Calculated properties

Crystal	Symmetry	Method	Result
tetragonal Al5PdCo4	P4/mmm	r2SCAN	N(E) within ~0.2 eV of EF 0.303 states/eV per atom
Sr4Pb4SiGe3	Pm	r2SCAN	mass density 6.703 g/cm^3; average distance from each atom to its closest neighbor 3.073 Å; lattice parameter a 7.710 Å; lattice constant b 4.621 Å; c-axis length 9.912 Å; conventional unit cell angle β 90.17 deg